Computed values

Q: What does r²SCAN+rVV10 give for the reaction Se-Se + CH3OH → Se-OCH3 + H-Se of one molecule with one Se-Se bond in GeSe2 (amorphous) (at one 2.36 Å bond picked for a low transition state, with the attacked Se bonded to 1 Ge and 1 Se, and the leaving Se to 1 Se and 1 Ge at an angle of 101° to the bond, in the product) (remark: a learned potential made the glass)?
A: The distance d between the Se at the site of attack and the leaving Se is 2.89 Å, the Se–O_mol distance at the attacked Se is 1.88 Å, the distance between the O of the molecule and the transferred H is 5.35 Å and the distance between the leaving-group selenium and the transferring hydrogen is 1.48 Å.